Relaxed structures from a DFT study of CH4 adsorbed on Si-terminated MnP-type RhSi(011) (axes b < a < c) precovered with 8.8 CH3 per nm²

They can include metastable forms and reference structures, such as a clean host or a free molecule. Learned potentials proposed many of the starting structures, and made any amorphous part.

A slab (C15H46Rh48Si48), relaxed in rev-vdW-DF2 with the first 48 atoms held:
157
Lattice="13.2151 0 0 -5.5688 11.9845 0 0 0 25" pbc="T T F"
Si 12.645 1.027 6
Si 5.431 1.414 6
Si 7.949 4.023 6
Si 0.735 4.41 6
Si 3.253 7.019 6
Si 9.255 7.406 6
Si -1.443 10.016 6
Si 4.559 10.403 6
Rh 10.353 0.718 6.726
Rh 1.421 2.201 6.726
Rh 5.657 3.714 6.726
Rh 9.94 5.197 6.726
Rh 0.961 6.71 6.726
Rh 5.244 8.194 6.726
Rh -3.735 9.707 6.726
Rh 0.548 11.19 6.726
Rh 3.475 0.243 6.992
Rh 7.711 1.756 6.992
Rh -1.221 3.239 6.992
Rh 3.015 4.752 6.992
Rh 7.298 6.235 6.992
Rh -1.681 7.748 6.992
Rh 2.602 9.231 6.992
Rh 6.838 10.744 6.992
Si 3.701 2.543 7.718
Si 9.702 2.93 7.718
Si -0.995 5.539 7.718
Si 5.006 5.926 7.718
Si 7.524 8.535 7.718
Si 0.31 8.922 7.718
Si 2.828 11.531 7.718
Si -4.386 11.918 7.718
Si 0.161 2.173 8.795
Si 6.162 2.559 8.795
Si 8.68 5.169 8.795
Si 1.466 5.556 8.795
Si 3.984 8.165 8.795
Si -3.23 8.552 8.795
Si -0.712 11.161 8.795
Si 5.289 11.548 8.795
Rh 6.848 0.35 9.521
Rh 11.084 1.863 9.521
Rh 2.152 3.346 9.521
Rh 6.388 4.859 9.521
Rh -2.544 6.343 9.521
Rh 1.692 7.856 9.521
Rh 5.975 9.339 9.521
Rh -3.004 10.852 9.521
Rh 4.232 1.389 9.693
Rh -0.467 4.381 9.749
Rh 8.053 7.382 9.714
Rh -0.964 8.901 9.74
Rh 3.35 10.369 9.747
Rh 8.46 2.968 9.757
Rh 3.737 5.915 9.755
Rh 7.56 11.904 9.771
Si 1.943 1.077 10.449
Si 9.101 0.722 10.454
Si 4.406 3.717 10.461
Si 10.491 4.082 10.481
Si -0.284 6.709 10.475
Si 5.77 7.062 10.471
Si 8.238 9.693 10.501
Si 1.077 10.056 10.468
Si 11.597 0.767 11.648
Si 0.958 3.396 11.623
Si 9.439 6.351 11.649
Si 5.625 0.405 11.683
Si 6.908 3.787 11.689
Si 2.237 6.821 11.655
Si 4.787 9.38 11.662
Si -2.467 9.799 11.651
Rh 3.311 0.146 12.133
Rh 7.654 1.554 12.141
Rh 7.123 6.127 12.179
Rh -1.331 3.048 12.289
Rh 2.886 4.589 12.332
Rh -1.825 7.554 12.297
Rh 0.684 1.132 12.426
Rh 4.957 2.598 12.38
Rh 0.275 5.615 12.421
Rh 4.515 7.102 12.417
Rh 2.494 9.099 12.357
Rh -0.204 10.084 12.371
Rh 6.74 10.568 12.365
Rh 4.075 11.583 12.403
Rh 9.132 4.064 12.469
Rh 8.809 8.59 12.458
Si 9.771 1.892 13.32
Si 2.768 2.214 13.284
Si 5.176 4.896 13.28
Si -1.974 5.207 13.3
Si 0.452 7.939 13.289
Si 6.556 8.228 13.307
Si -4.144 10.952 13.274
Si 1.75 11.336 13.256
C -0.47 2.446 14.203
C -2.663 8.07 14.229
H 0.148 1.504 14.306
C 2.099 5.056 14.29
H 9.428 8.102 14.347
H 0.989 5.163 14.373
C 3.201 8.821 14.378
C 6.155 11.076 14.378
C 8.49 4.543 14.481
H -2.266 9.036 14.549
H 4.138 9.359 14.528
H 11.916 0.149 14.559
H 0.162 3.251 14.586
H 7.574 3.968 14.635
H 8.296 5.612 14.639
H 2.525 6.007 14.619
H 3.384 7.759 14.623
H 5.086 10.894 14.575
H 11.926 2.254 14.898
H -2.375 7.306 14.949
H 2.359 4.274 15.006
H 2.459 9.205 15.083
H 6.727 10.485 15.095
C 1.354 11.607 15.104
H 6.573 0.66 15.215
C 9.667 1.692 15.219
C 2.87 2.052 15.185
H 9.248 4.204 15.184
C 5.293 4.763 15.183
C -1.821 5.125 15.213
C 0.413 7.912 15.198
C 6.567 8.051 15.211
C -3.923 10.899 15.172
H 3.308 1.062 15.374
H 6.984 7.057 15.425
H -2.854 10.962 15.421
H 9.966 0.687 15.544
H 8.602 1.826 15.46
H 5.413 3.716 15.496
H -1.887 4.076 15.521
H -0.831 5.49 15.517
H -0.517 7.456 15.546
H 0.549 10.943 15.45
H 3.539 2.802 15.625
H 4.364 5.153 15.627
H 6.129 5.335 15.595
H 1.252 7.356 15.635
H 0.443 8.937 15.594
H -4.323 9.978 15.619
H -4.428 11.758 15.635
H 1.899 2.102 15.7
H 5.564 8.101 15.658
H 7.209 8.787 15.714
H 10.228 2.426 15.813
H -2.582 5.676 15.779
H 2.234 11.468 15.751
H 12.323 0.66 17.131
H -0.342 2.353 17.34
C -0.399 1.364 17.813
H 0.614 1.009 18.038
H 12.239 1.437 18.742

A slab (C15H46Rh48Si48), relaxed in rev-vdW-DF2 with the first 48 atoms held:
157
Lattice="13.2151 0 0 -5.5688 11.9845 0 0 0 25" pbc="T T F"
Si 12.645 1.027 6
Si 5.431 1.414 6
Si 7.949 4.023 6
Si 0.735 4.41 6
Si 3.253 7.019 6
Si 9.255 7.406 6
Si -1.443 10.016 6
Si 4.559 10.403 6
Rh 10.353 0.718 6.726
Rh 1.421 2.201 6.726
Rh 5.657 3.714 6.726
Rh 9.94 5.197 6.726
Rh 0.961 6.71 6.726
Rh 5.244 8.194 6.726
Rh -3.735 9.707 6.726
Rh 0.548 11.19 6.726
Rh 3.475 0.243 6.992
Rh 7.711 1.756 6.992
Rh -1.221 3.239 6.992
Rh 3.015 4.752 6.992
Rh 7.298 6.235 6.992
Rh -1.681 7.748 6.992
Rh 2.602 9.231 6.992
Rh 6.838 10.744 6.992
Si 3.701 2.543 7.718
Si 9.702 2.93 7.718
Si -0.995 5.539 7.718
Si 5.006 5.926 7.718
Si 7.524 8.535 7.718
Si 0.31 8.922 7.718
Si 2.828 11.531 7.718
Si -4.386 11.918 7.718
Si 0.161 2.173 8.795
Si 6.162 2.559 8.795
Si 8.68 5.169 8.795
Si 1.466 5.556 8.795
Si 3.984 8.165 8.795
Si -3.23 8.552 8.795
Si -0.712 11.161 8.795
Si 5.289 11.548 8.795
Rh 6.848 0.35 9.521
Rh 11.084 1.863 9.521
Rh 2.152 3.346 9.521
Rh 6.388 4.859 9.521
Rh -2.544 6.343 9.521
Rh 1.692 7.856 9.521
Rh 5.975 9.339 9.521
Rh -3.004 10.852 9.521
Rh 4.231 1.386 9.69
Rh 8.431 2.928 9.697
Rh -0.962 8.901 9.738
Rh 3.352 10.369 9.746
Rh -0.478 4.38 9.761
Rh 3.735 5.91 9.751
Rh 8.046 7.38 9.751
Rh 7.558 11.905 9.758
Si 9.105 0.719 10.445
Si 1.944 1.075 10.45
Si 4.409 3.714 10.459
Si 10.452 4.061 10.489
Si -0.281 6.708 10.477
Si 5.768 7.062 10.476
Si 8.233 9.705 10.489
Si 1.079 10.058 10.464
Si 11.604 0.79 11.646
Si 0.953 3.392 11.631
Si 9.488 6.39 11.633
Si -2.457 9.806 11.649
Si 5.642 0.402 11.68
Si 6.936 3.784 11.663
Si 2.255 6.815 11.652
Si 4.798 9.379 11.662
Rh 3.324 0.141 12.13
Rh 7.674 1.578 12.13
Rh -1.326 3.053 12.333
Rh 2.893 4.58 12.322
Rh 7.218 6.064 12.306
Rh -1.789 7.593 12.314
Rh 6.74 10.596 12.349
Rh 0.697 1.13 12.418
Rh 4.97 2.593 12.371
Rh 9.231 4.114 12.441
Rh 0.283 5.61 12.426
Rh 4.546 7.08 12.419
Rh 8.8 8.608 12.431
Rh 2.512 9.091 12.35
Rh -0.18 10.085 12.377
Rh 4.078 11.59 12.398
Si 9.789 1.912 13.291
Si 2.775 2.205 13.278
Si 5.197 4.867 13.283
Si -1.963 5.264 13.301
Si 0.499 7.93 13.291
Si 6.54 8.261 13.307
Si -4.146 10.95 13.27
Si 1.766 11.342 13.251
C -0.51 2.548 14.279
C 2.119 5.03 14.291
C 8.02 5.602 14.259
C -2.456 8.203 14.272
C 6.164 11.187 14.345
H 0.091 1.605 14.358
H 8.345 4.541 14.412
H 1.021 5.244 14.363
H -3.563 8.195 14.42
C 3.215 8.873 14.374
H 11.864 0.274 14.487
H 8.86 6.257 14.496
H -2.105 9.219 14.475
H 4.144 9.427 14.504
H 0.149 3.352 14.615
H 3.416 7.818 14.633
H 5.114 10.947 14.582
H 2.623 5.925 14.667
H 11.895 2.411 15
H 2.28 4.199 14.982
H 7.239 5.761 15
H -2.049 7.529 15.022
H 2.472 9.262 15.075
H 6.797 10.658 15.059
C 1.36 11.58 15.101
H 6.446 0.58 15.206
C 9.575 1.776 15.19
C 2.846 1.976 15.174
C 5.26 4.606 15.174
C -2.043 5.141 15.211
C 0.494 7.794 15.198
C 6.418 8.191 15.216
C -3.972 10.876 15.176
H 3.193 0.944 15.317
H 8.498 1.928 15.363
H 5.976 3.809 15.427
H 10.711 4.182 15.468
H 4.266 4.297 15.509
H -0.239 7.047 15.518
H 5.874 7.287 15.514
H 0.655 10.816 15.461
H -2.913 10.901 15.466
H 9.839 0.776 15.562
H -1.031 5.146 15.644
H 1.467 7.499 15.603
H -4.418 9.962 15.592
H -4.467 11.744 15.634
H 1.879 2.087 15.685
H 3.58 2.631 15.657
H -2.636 5.918 15.706
H 7.426 8.143 15.659
H 0.214 8.757 15.652
H 5.891 9.042 15.657
H 2.255 11.563 15.74
H 10.116 2.514 15.796
H 5.524 5.499 15.756
H 8.417 4.215 17.18
H 8.421 5.986 17.432
C 8.191 5.017 17.893
H 7.128 4.982 18.158
H 8.799 4.887 18.796

A slab (C15H46Rh48Si48), relaxed in rev-vdW-DF2 with the first 48 atoms held:
157
Lattice="13.2151 0 0 -5.5688 11.9845 0 0 0 25" pbc="T T F"
Si 12.645 1.027 6
Si 5.431 1.414 6
Si 7.949 4.023 6
Si 0.735 4.41 6
Si 3.253 7.019 6
Si 9.255 7.406 6
Si -1.443 10.016 6
Si 4.559 10.403 6
Rh 10.353 0.718 6.726
Rh 1.421 2.201 6.726
Rh 5.657 3.714 6.726
Rh 9.94 5.197 6.726
Rh 0.961 6.71 6.726
Rh 5.244 8.194 6.726
Rh -3.735 9.707 6.726
Rh 0.548 11.19 6.726
Rh 3.475 0.243 6.992
Rh 7.711 1.756 6.992
Rh -1.221 3.239 6.992
Rh 3.015 4.752 6.992
Rh 7.298 6.235 6.992
Rh -1.681 7.748 6.992
Rh 2.602 9.231 6.992
Rh 6.838 10.744 6.992
Si 3.701 2.543 7.718
Si 9.702 2.93 7.718
Si -0.995 5.539 7.718
Si 5.006 5.926 7.718
Si 7.524 8.535 7.718
Si 0.31 8.922 7.718
Si 2.828 11.531 7.718
Si -4.386 11.918 7.718
Si 0.161 2.173 8.795
Si 6.162 2.559 8.795
Si 8.68 5.169 8.795
Si 1.466 5.556 8.795
Si 3.984 8.165 8.795
Si -3.23 8.552 8.795
Si -0.712 11.161 8.795
Si 5.289 11.548 8.795
Rh 6.848 0.35 9.521
Rh 11.084 1.863 9.521
Rh 2.152 3.346 9.521
Rh 6.388 4.859 9.521
Rh -2.544 6.343 9.521
Rh 1.692 7.856 9.521
Rh 5.975 9.339 9.521
Rh -3.004 10.852 9.521
Rh 4.232 1.389 9.694
Rh 8.053 7.381 9.714
Rh -0.963 8.901 9.739
Rh 3.35 10.37 9.748
Rh 8.46 2.968 9.758
Rh -0.467 4.381 9.75
Rh 3.736 5.915 9.754
Rh 7.56 11.904 9.771
Si 1.943 1.077 10.45
Si 9.101 0.721 10.455
Si 4.406 3.716 10.461
Si 10.491 4.081 10.482
Si -0.284 6.71 10.474
Si 5.77 7.062 10.471
Si 8.238 9.693 10.5
Si 1.076 10.056 10.468
Si 11.596 0.768 11.648
Si 0.958 3.396 11.624
Si 9.439 6.352 11.649
Si 5.625 0.405 11.683
Si 6.908 3.787 11.689
Si 2.236 6.821 11.655
Si 4.785 9.379 11.66
Si -2.468 9.8 11.652
Rh 3.309 0.146 12.135
Rh 7.655 1.555 12.142
Rh 7.123 6.127 12.179
Rh -1.331 3.048 12.293
Rh 2.887 4.589 12.331
Rh -1.825 7.555 12.294
Rh 0.683 1.132 12.425
Rh 4.957 2.598 12.38
Rh 0.275 5.615 12.419
Rh 4.514 7.101 12.416
Rh 2.492 9.099 12.357
Rh -0.205 10.085 12.372
Rh 6.738 10.568 12.362
Rh 4.076 11.584 12.406
Rh 9.132 4.067 12.47
Rh 8.808 8.59 12.459
Si 9.771 1.895 13.321
Si 2.766 2.214 13.283
Si 5.176 4.896 13.279
Si -1.972 5.209 13.299
Si 0.45 7.939 13.289
Si 6.553 8.229 13.304
Si -4.148 10.953 13.275
Si 1.75 11.336 13.256
C -0.471 2.444 14.21
C -2.666 8.071 14.225
H 0.15 1.503 14.306
C 2.104 5.057 14.29
H 9.425 8.099 14.345
H 0.994 5.159 14.374
C 3.197 8.823 14.38
C 6.139 11.075 14.37
C 8.492 4.554 14.48
H -2.27 9.037 14.547
H 4.132 9.363 14.529
H 11.925 0.14 14.566
H 0.161 3.25 14.591
H 7.582 3.972 14.64
H 8.288 5.622 14.631
H 2.526 6.011 14.617
H 3.381 7.762 14.624
H 5.061 10.922 14.55
H 11.927 2.25 14.908
H -2.375 7.305 14.941
H 2.369 4.277 15.007
H 2.454 9.206 15.084
H 6.679 10.46 15.092
C 1.354 11.608 15.105
H 6.57 0.661 15.214
C 9.666 1.702 15.221
C 2.866 2.051 15.184
H 9.255 4.228 15.184
C 5.295 4.759 15.183
C -1.812 5.128 15.211
C 0.409 7.913 15.198
C 6.555 8.052 15.206
C -3.943 10.896 15.175
H 3.296 1.058 15.372
H 6.946 7.05 15.422
H -2.877 10.96 15.437
H 8.598 1.822 15.461
H 5.41 3.71 15.493
H -1.882 4.081 15.522
H -0.818 5.488 15.508
H -0.523 7.459 15.546
H 0.552 10.942 15.452
H 9.98 0.704 15.554
H 3.542 2.795 15.625
H 4.369 5.153 15.629
H 6.135 5.326 15.595
H 1.246 7.356 15.637
H 0.44 8.938 15.594
H -4.347 9.974 15.614
H -4.455 11.753 15.637
H 1.896 2.109 15.699
H 5.552 8.127 15.651
H 7.214 8.771 15.711
H 10.215 2.45 15.809
H -2.565 5.686 15.78
H 2.235 11.472 15.75
H -3.629 7.816 17.117
H 8.707 6.262 17.277
C 9.108 7.125 17.824
H 8.29 7.641 18.339
H 9.848 6.783 18.557

A slab (C15H46Rh48Si48), relaxed in rev-vdW-DF2 with the first 48 atoms held:
157
Lattice="13.2151 0 0 -5.5688 11.9845 0 0 0 25" pbc="T T F"
Si 12.645 1.027 6
Si 5.431 1.414 6
Si 7.949 4.023 6
Si 0.735 4.41 6
Si 3.253 7.019 6
Si 9.255 7.406 6
Si -1.443 10.016 6
Si 4.559 10.403 6
Rh 10.353 0.718 6.726
Rh 1.421 2.201 6.726
Rh 5.657 3.714 6.726
Rh 9.94 5.197 6.726
Rh 0.961 6.71 6.726
Rh 5.244 8.194 6.726
Rh -3.735 9.707 6.726
Rh 0.548 11.19 6.726
Rh 3.475 0.243 6.992
Rh 7.711 1.756 6.992
Rh -1.221 3.239 6.992
Rh 3.015 4.752 6.992
Rh 7.298 6.235 6.992
Rh -1.681 7.748 6.992
Rh 2.602 9.231 6.992
Rh 6.838 10.744 6.992
Si 3.701 2.543 7.718
Si 9.702 2.93 7.718
Si -0.995 5.539 7.718
Si 5.006 5.926 7.718
Si 7.524 8.535 7.718
Si 0.31 8.922 7.718
Si 2.828 11.531 7.718
Si -4.386 11.918 7.718
Si 0.161 2.173 8.795
Si 6.162 2.559 8.795
Si 8.68 5.169 8.795
Si 1.466 5.556 8.795
Si 3.984 8.165 8.795
Si -3.23 8.552 8.795
Si -0.712 11.161 8.795
Si 5.289 11.548 8.795
Rh 6.848 0.35 9.521
Rh 11.084 1.863 9.521
Rh 2.152 3.346 9.521
Rh 6.388 4.859 9.521
Rh -2.544 6.343 9.521
Rh 1.692 7.856 9.521
Rh 5.975 9.339 9.521
Rh -3.004 10.852 9.521
Rh 4.232 1.389 9.694
Rh 8.053 7.382 9.713
Rh -0.964 8.901 9.74
Rh 3.35 10.37 9.747
Rh 8.46 2.968 9.757
Rh -0.467 4.381 9.751
Rh 3.736 5.915 9.754
Rh 7.56 11.904 9.771
Si 1.943 1.077 10.45
Si 9.101 0.722 10.454
Si 4.406 3.716 10.462
Si 10.491 4.081 10.482
Si -0.284 6.709 10.475
Si 5.771 7.062 10.469
Si 8.238 9.692 10.5
Si 1.076 10.056 10.467
Si 11.597 0.768 11.648
Si 0.956 3.396 11.624
Si 5.625 0.406 11.684
Si 6.908 3.786 11.69
Si 9.439 6.35 11.65
Si 2.235 6.821 11.654
Si 4.786 9.38 11.66
Si -2.468 9.8 11.651
Rh 3.31 0.146 12.135
Rh 7.655 1.554 12.143
Rh 7.123 6.127 12.177
Rh -1.332 3.048 12.295
Rh 2.885 4.589 12.329
Rh -1.824 7.556 12.297
Rh 0.684 1.132 12.425
Rh 4.957 2.599 12.383
Rh 0.273 5.615 12.422
Rh 4.514 7.103 12.413
Rh 2.494 9.098 12.355
Rh -0.204 10.084 12.371
Rh 6.739 10.567 12.362
Rh 4.077 11.583 12.404
Rh 9.131 4.064 12.47
Rh 8.809 8.59 12.457
Si 9.774 1.893 13.32
Si 2.767 2.214 13.284
Si 5.173 4.9 13.277
Si -1.977 5.21 13.301
Si 0.452 7.94 13.289
Si 6.556 8.226 13.305
Si -4.147 10.953 13.274
Si 1.752 11.334 13.254
C -0.474 2.448 14.214
C -2.659 8.076 14.229
H 0.147 1.507 14.309
C 2.099 5.058 14.286
H 9.432 8.1 14.348
H 0.987 5.155 14.374
C 3.203 8.821 14.377
C 6.145 11.072 14.372
C 8.476 4.529 14.481
H -2.268 9.047 14.544
H 4.14 9.358 14.525
H 11.93 0.137 14.566
H 0.159 3.254 14.594
H 7.563 3.948 14.63
H 8.275 5.597 14.641
H 2.517 6.014 14.611
H 3.385 7.759 14.622
H 5.068 10.916 14.554
H 11.925 2.255 14.912
H 2.367 4.281 15.005
H -2.363 7.318 14.951
H 2.462 9.207 15.082
H 6.69 10.46 15.092
C 1.356 11.605 15.101
H 6.576 0.659 15.209
C 9.671 1.689 15.218
C 2.866 2.053 15.186
H 9.235 4.194 15.185
C 5.278 4.788 15.181
C -1.835 5.133 15.214
C 0.416 7.915 15.198
C 6.57 8.048 15.208
C -3.937 10.9 15.174
H 3.31 1.065 15.375
H 6.968 7.048 15.422
H 0.549 10.943 15.448
H -2.871 10.976 15.432
H 9.997 0.694 15.546
H 8.602 1.791 15.456
H 5.34 3.741 15.508
H -1.892 4.085 15.525
H -0.851 5.509 15.523
H -0.514 7.46 15.549
H 3.531 2.806 15.629
H 4.373 5.236 15.618
H 6.146 5.316 15.587
H 1.255 7.359 15.635
H 0.448 8.941 15.593
H -4.329 9.975 15.616
H -4.456 11.753 15.636
H 1.895 2.098 15.699
H 5.569 8.119 15.66
H 7.227 8.772 15.707
H 2.234 11.467 15.75
H 10.207 2.441 15.812
H -2.606 5.679 15.771
H 7.235 3.04 17.21
H 5.852 1.911 17.369
C 6.693 2.377 17.896
H 7.369 1.596 18.262
H 6.312 2.962 18.742

A slab (C15H46Rh48Si48), relaxed in rev-vdW-DF2 with the first 48 atoms held:
157
Lattice="13.2151 0 0 -5.5688 11.9845 0 0 0 25" pbc="T T F"
Si 12.645 1.027 6
Si 5.431 1.414 6
Si 7.949 4.023 6
Si 0.735 4.41 6
Si 3.253 7.019 6
Si 9.255 7.406 6
Si -1.443 10.016 6
Si 4.559 10.403 6
Rh 10.353 0.718 6.726
Rh 1.421 2.201 6.726
Rh 5.657 3.714 6.726
Rh 9.94 5.197 6.726
Rh 0.961 6.71 6.726
Rh 5.244 8.194 6.726
Rh -3.735 9.707 6.726
Rh 0.548 11.19 6.726
Rh 3.475 0.243 6.992
Rh 7.711 1.756 6.992
Rh -1.221 3.239 6.992
Rh 3.015 4.752 6.992
Rh 7.298 6.235 6.992
Rh -1.681 7.748 6.992
Rh 2.602 9.231 6.992
Rh 6.838 10.744 6.992
Si 3.701 2.543 7.718
Si 9.702 2.93 7.718
Si -0.995 5.539 7.718
Si 5.006 5.926 7.718
Si 7.524 8.535 7.718
Si 0.31 8.922 7.718
Si 2.828 11.531 7.718
Si -4.386 11.918 7.718
Si 0.161 2.173 8.795
Si 6.162 2.559 8.795
Si 8.68 5.169 8.795
Si 1.466 5.556 8.795
Si 3.984 8.165 8.795
Si -3.23 8.552 8.795
Si -0.712 11.161 8.795
Si 5.289 11.548 8.795
Rh 6.848 0.35 9.521
Rh 11.084 1.863 9.521
Rh 2.152 3.346 9.521
Rh 6.388 4.859 9.521
Rh -2.544 6.343 9.521
Rh 1.692 7.856 9.521
Rh 5.975 9.339 9.521
Rh -3.004 10.852 9.521
Rh 4.232 1.389 9.694
Rh 8.053 7.381 9.714
Rh -0.963 8.901 9.739
Rh 3.35 10.37 9.748
Rh 8.46 2.968 9.758
Rh -0.467 4.381 9.75
Rh 3.737 5.915 9.754
Rh 7.56 11.904 9.771
Si 1.943 1.077 10.45
Si 9.101 0.721 10.455
Si 4.406 3.716 10.461
Si 10.491 4.081 10.482
Si -0.284 6.71 10.474
Si 5.77 7.062 10.471
Si 8.238 9.693 10.501
Si 1.076 10.056 10.468
Si 11.596 0.768 11.648
Si 0.958 3.396 11.624
Si 9.439 6.352 11.649
Si 5.625 0.405 11.683
Si 6.909 3.787 11.689
Si 2.236 6.821 11.655
Si 4.785 9.379 11.66
Si -2.468 9.8 11.651
Rh 3.31 0.146 12.135
Rh 7.655 1.555 12.142
Rh 7.123 6.127 12.179
Rh -1.331 3.048 12.293
Rh 2.887 4.589 12.331
Rh -1.825 7.555 12.294
Rh 0.683 1.132 12.425
Rh 4.957 2.598 12.38
Rh 0.275 5.615 12.419
Rh 4.514 7.101 12.416
Rh 2.493 9.099 12.357
Rh -0.205 10.085 12.372
Rh 6.738 10.568 12.362
Rh 4.076 11.584 12.406
Rh 9.132 4.067 12.47
Rh 8.808 8.59 12.459
Si 9.771 1.895 13.322
Si 2.766 2.214 13.283
Si 5.176 4.896 13.279
Si -1.972 5.209 13.299
Si 0.45 7.939 13.289
Si 6.553 8.229 13.305
Si -4.148 10.953 13.275
Si 1.75 11.336 13.256
C -0.471 2.444 14.211
C -2.666 8.071 14.224
H 0.149 1.503 14.306
C 2.104 5.058 14.29
H 9.425 8.099 14.345
H 0.994 5.159 14.375
C 3.197 8.823 14.38
C 6.139 11.074 14.371
C 8.492 4.554 14.48
H -2.27 9.037 14.547
H 4.132 9.363 14.529
H 11.927 0.139 14.567
H 0.161 3.25 14.591
H 7.582 3.971 14.64
H 8.288 5.622 14.631
H 2.526 6.011 14.617
H 3.382 7.762 14.624
H 5.061 10.922 14.55
H 11.927 2.25 14.909
H -2.376 7.305 14.94
H 2.369 4.278 15.007
H 2.454 9.206 15.084
H 6.679 10.459 15.092
C 1.354 11.608 15.105
H 6.57 0.661 15.214
C 9.666 1.702 15.221
C 2.866 2.051 15.184
H 9.255 4.228 15.185
C 5.294 4.759 15.183
C -1.812 5.129 15.211
C 0.408 7.913 15.198
C 6.556 8.052 15.207
C -3.943 10.897 15.175
H 3.297 1.058 15.372
H 6.943 7.048 15.422
H -2.877 10.96 15.438
H 8.599 1.821 15.461
H 5.408 3.71 15.493
H -1.881 4.081 15.522
H -0.818 5.489 15.508
H -0.524 7.46 15.546
H 0.551 10.942 15.452
H 9.98 0.704 15.554
H 3.541 2.795 15.625
H 4.37 5.155 15.629
H 6.136 5.324 15.595
H 1.246 7.356 15.637
H 0.441 8.939 15.593
H -4.347 9.975 15.614
H -4.455 11.754 15.637
H 1.896 2.109 15.698
H 5.553 8.131 15.653
H 7.218 8.768 15.711
H 10.215 2.45 15.809
H -2.566 5.686 15.78
H 2.235 11.472 15.75
H -3.587 7.874 17.121
H 8.723 6.334 17.271
C 9.162 7.173 17.826
H 8.374 7.69 18.386
H 9.921 6.795 18.521

A slab (C14H42Rh48Si48), relaxed in rev-vdW-DF2 with the first 48 atoms held:
152
Lattice="13.2151 0 0 -5.5688 11.9845 0 0 0 25" pbc="T T F"
Si 12.645 1.027 6
Si 5.431 1.414 6
Si 7.949 4.023 6
Si 0.735 4.41 6
Si 3.253 7.019 6
Si 9.255 7.406 6
Si -1.443 10.016 6
Si 4.559 10.403 6
Rh 10.353 0.718 6.726
Rh 1.421 2.201 6.726
Rh 5.657 3.714 6.726
Rh 9.94 5.197 6.726
Rh 0.961 6.71 6.726
Rh 5.244 8.194 6.726
Rh -3.735 9.707 6.726
Rh 0.548 11.19 6.726
Rh 3.475 0.243 6.992
Rh 7.711 1.756 6.992
Rh -1.221 3.239 6.992
Rh 3.015 4.752 6.992
Rh 7.298 6.235 6.992
Rh -1.681 7.748 6.992
Rh 2.602 9.231 6.992
Rh 6.838 10.744 6.992
Si 3.701 2.543 7.718
Si 9.702 2.93 7.718
Si -0.995 5.539 7.718
Si 5.006 5.926 7.718
Si 7.524 8.535 7.718
Si 0.31 8.922 7.718
Si 2.828 11.531 7.718
Si -4.386 11.918 7.718
Si 0.161 2.173 8.795
Si 6.162 2.559 8.795
Si 8.68 5.169 8.795
Si 1.466 5.556 8.795
Si 3.984 8.165 8.795
Si -3.23 8.552 8.795
Si -0.712 11.161 8.795
Si 5.289 11.548 8.795
Rh 6.848 0.35 9.521
Rh 11.084 1.863 9.521
Rh 2.152 3.346 9.521
Rh 6.388 4.859 9.521
Rh -2.544 6.343 9.521
Rh 1.692 7.856 9.521
Rh 5.975 9.339 9.521
Rh -3.004 10.852 9.521
Rh 4.231 1.386 9.69
Rh 8.431 2.928 9.697
Rh -0.962 8.901 9.738
Rh 3.352 10.369 9.745
Rh -0.478 4.38 9.761
Rh 3.735 5.91 9.751
Rh 8.045 7.38 9.752
Rh 7.558 11.904 9.758
Si 9.105 0.719 10.444
Si 1.943 1.075 10.45
Si 4.409 3.714 10.459
Si 10.452 4.062 10.489
Si -0.28 6.708 10.477
Si 5.769 7.061 10.478
Si 8.233 9.706 10.489
Si 1.079 10.058 10.464
Si 11.603 0.791 11.645
Si 0.953 3.392 11.631
Si 9.486 6.39 11.634
Si -2.458 9.806 11.649
Si 5.641 0.402 11.68
Si 6.935 3.785 11.664
Si 2.255 6.815 11.652
Si 4.798 9.379 11.662
Rh 3.324 0.141 12.129
Rh 7.673 1.578 12.128
Rh -1.327 3.052 12.333
Rh 2.892 4.58 12.322
Rh 7.217 6.064 12.311
Rh -1.79 7.593 12.313
Rh 2.512 9.091 12.349
Rh 6.74 10.597 12.348
Rh 0.697 1.13 12.418
Rh 4.969 2.593 12.371
Rh 9.23 4.114 12.441
Rh 0.283 5.61 12.426
Rh 4.545 7.08 12.419
Rh 8.8 8.608 12.431
Rh -0.181 10.085 12.376
Rh 4.078 11.59 12.398
Si 1.766 11.342 13.25
Si 9.788 1.912 13.291
Si 2.774 2.205 13.278
Si 5.195 4.867 13.284
Si -1.964 5.264 13.3
Si 0.499 7.93 13.29
Si 6.539 8.263 13.307
Si -4.146 10.95 13.27
C -0.515 2.547 14.28
C 2.114 5.029 14.289
C 8.019 5.604 14.268
C -2.457 8.2 14.271
C 6.165 11.189 14.344
H 0.095 1.608 14.358
H 8.349 4.545 14.419
H 1.016 5.243 14.361
H -3.564 8.199 14.418
C 3.215 8.873 14.372
H 11.864 0.277 14.484
H 8.857 6.263 14.499
H -2.101 9.214 14.478
H 4.144 9.427 14.502
H 0.137 3.355 14.621
H 3.415 7.818 14.631
H 5.115 10.949 14.582
H 2.619 5.923 14.668
H 11.89 2.399 14.998
H 2.272 4.197 14.98
H 7.239 5.763 15.01
H -2.057 7.522 15.021
H 2.472 9.262 15.073
H 6.799 10.661 15.057
C 1.359 11.578 15.1
H 6.443 0.578 15.205
C 9.57 1.778 15.189
C 2.845 1.975 15.174
C 5.254 4.608 15.175
C -2.045 5.144 15.211
C 0.495 7.799 15.197
C 6.413 8.194 15.216
C -3.972 10.875 15.175
H 3.195 0.945 15.317
H 8.489 1.908 15.356
H 5.972 3.812 15.429
H 10.742 4.171 15.467
H 4.261 4.296 15.509
H -0.244 7.059 15.52
H 5.86 7.295 15.512
H 0.655 10.814 15.459
H -2.912 10.899 15.464
H 9.854 0.786 15.567
H -1.036 5.185 15.648
H 1.466 7.497 15.602
H 0.222 8.765 15.649
H -4.419 9.962 15.592
H -4.465 11.744 15.634
H 1.876 2.083 15.683
H 3.575 2.632 15.659
H -2.666 5.902 15.7
H 7.419 8.137 15.661
H 5.892 9.05 15.656
H 2.254 11.563 15.738
H 10.091 2.533 15.792
H 5.515 5.502 15.756
